Formula & Case & Functional & Remark & Result \\
\hline
α-AlF$_3$(01$\bar{1}$2), five-coordinated site & ligand transfer F* + SiCl3(CH3) → Cl* + SiFCl2(CH3), which hands Cl to a top Al atom (originally bonded to 5 F), 1.92 nm² cell & r2SCAN+rVV10 & the ligand ends on another atom & r(Cl-Al) in the product, atoms meant to bond 3.81 Å \\
Re-doped HfS$_2$ (P3̅m1), 11.1% Re_Hf, 1.7×10²¹ cm⁻³ & bulk layered crystal, periodic array of neutral dopants, at the undoped r2SCAN+rVV10 lattice, no spin-orbit coupling & TASK on r2SCAN+rVV10 geometries & not checked against measurements; one dopant per cell can't show mixed charge states & number of free carriers per dopant atom in the host bands 0.00 \\
zinc blende GaN co-doped with 8.33% Sr and 8.33% Hf on the cation sites & stress-free, one quasi-random Ga40Sr4Hf4N48 cell & r2SCAN+rVV10 & - & effective coordination number of gallium 4.0; mean bond length around Ga 1.958 Å; effective coordination number of hafnium 4.0; mean bond length around Hf 2.055 Å; effective coordination number of strontium 3.9; mean bond length around Sr 2.399 Å \\
near-interface Ga dangling bond (3 × N back bonds) with SH added, SiO$_2$ on polar GaN faces & 0.6 Å into the GaN from interface 1, the Ga face, (0001), of GaN against SiO2 & r2SCAN & one site in one model; a lower structure may be missing; the passivant also bonds to other atoms; a nearby site is lower; a lower state of another sort isn't counted; its depth differs with its charge; the same calculation in HSE06 missed its lab check & defect transition level (+2/0) above E$_V$ of GaN 0.03 eV \\
gas-phase ion-pair formation e⁻ + GaMe2(hmds) → GaMe2⁺ + hmds⁻ + e⁻ & hmds: bis(trimethylsilyl)amido & PBE0-D3(BJ)//ωB97X-D3(BJ) & not checked against measurements & thermodynamic energy threshold E$_{thr}$ at 0 K 7.47 eV \\
hydroxylated rutile SnO$_2$(110) (4.7 terminal OH nm⁻², 4.7 bridging OH nm⁻²) & reaction OH* + NH3 → NH2* + H2O (surface group's replacement), 1.29 nm² cell & r2SCAN+rVV10 & not checked against measurements; sensitive to the slab's thickness & precursor-state adsorption energy before reaction (negative = bound) -0.58 eV; E$_{rxn}$ with the gaseous product still adsorbed, relative to the separated reactants -0.21 eV \\
hydroxylated (101) face of α-cristobalite SiO$_2$ with 4.9 OH nm⁻² present as single silanols & band of the bend of OH bonded to Hf and Si (one mode per cell) at the reacting site after the step O-HfCl3* + H2Se → O-HfCl2(SeH)* + HCl (earlier: HfCl4 binds at O-H and loses Cl as HCl), 1.6 nm² cell & r2SCAN+rVV10 & such values missed their lab check in r2SCAN+rVV10; the product may have lower forms & band position (harmonic approximation) 1119 cm⁻¹; vibrational wavenumber in the harmonic approximation with hydrogen exchanged for deuterium 865 cm⁻¹ \\
a-SiBCN containing 8 at.% H (Si$_{28}$B$_{24}$N$_{54}$C$_8$H$_{10}$ cell) & reaction Si-N + CH3OH → Si-OCH3 + H-N of one molecule with one Si-N bond, at one 1.75 Å bond picked as typical, with the attacked Si bonded to 4 N, and the leaving N to 3 Si at angles of 99° and 125° to the bond & PBE0-D3(BJ) on r2SCAN+rVV10 geometries & not checked against measurements; the glass is a bond-switching model; this glass's gap and easiest reactions may be those of defects & energy of the pre-reaction complex relative to the gas-phase molecule and the bare glass -0.91 eV \\